First-principles data

We ran DFT-r2SCAN on Hf4C2BiS in P-6m2 and found that its electric field gradient Vzz at S is 2.60 ×10²¹ V/m², its S quadrupolar asymmetry parameter ηQ is 0.00, its modulus of the sulfur nuclear quadrupole coupling e²Qq/h is 4.37 MHz and its highest ν_NQR(S) is 2.18 MHz.